Computed values

Q: What does r2SCAN give for RuBe4Si (F-43m)?
A: The G is 149 GPa and the E-modulus is 357 GPa.

Q: What does r²SCAN+rVV10 give for Rb2PbO3 (Cmc21)?
A: The G is 18 GPa and the E-modulus is 48 GPa.

Task: estimate the r2SCAN result for TlTa(BO3)2 (R-3c).
Answer: G 34 GPa and E-modulus 87 GPa

Task: estimate the r²SCAN+rVV10 result for Rb2Au3TlAs2 (R-3m).
Answer: G 8.3 GPa and E-modulus 22.8 GPa

Q: What does r²SCAN+rVV10 give for RbMgPdF5 (Imma)?
A: The G is 19 GPa and the E-modulus is 50 GPa.

Q: What does r2SCAN give for Mo2MnB3 (Cmcm)?
A: The G is 187 GPa and the E-modulus is 458 GPa.

Task: estimate the r2SCAN result for Ca2ScTaO6 (P21/c).
Answer: G 98.1 GPa and E-modulus 247 GPa

Task: estimate the r2SCAN result for Pd4BiSb12 (P1).
Answer: G 16 GPa and E-modulus 44 GPa

Task: estimate the PBE result for Ta2Os5CuB2 (P4/mbm).
Answer: G 112 GPa and E-modulus 298 GPa

Q: What does r2SCAN give for ScV2B6 (P6/mmm)?
A: The G is 241.9 GPa and the E-modulus is 551 GPa.

Q: What does r2SCAN give for Zr3Rh (I-42m)?
A: The G is 17 GPa and the E-modulus is 50 GPa.

Task: estimate the r2SCAN result for CrReRuP (I-4) (no spin).
Answer: G 104 GPa and E-modulus 280 GPa

Task: estimate the r2SCAN result for CaHgF4 (P4/mmm).
Answer: G 29 GPa and E-modulus 79 GPa

Task: estimate the r²SCAN+U result for MgMnAl2O6 (R3).
Answer: G 137 GPa and E-modulus 342 GPa

Task: estimate the r²SCAN+rVV10 result for BiPaO4 (I41/amd).
Answer: G 68 GPa and E-modulus 182 GPa

Q: What does r2SCAN give for Sr2Fe3RhSi4 (P-4m2)?
A: The G is 53 GPa and the E-modulus is 129 GPa.